Calculated properties

a t-HfO₂ (101) slab in vacuum (P42/nmc, 6 cation layers) (indexed on a 3.6 × 3.6 × 5.2 Å cell, bare, doped with 2 N for O and 1 O vacancy per 45 Å² cell, dopants in the second cation layer) was studied in PBEsol on r2SCAN+rVV10 geometries (remark: the same calculation in r2SCAN+rVV10 missed its lab check; the doped film is only metastable; the doped film is only metastable with the dopants in the middle), where its segregation energy relative to the middle of the film (negative if favorable) equals -0.549 eV per N.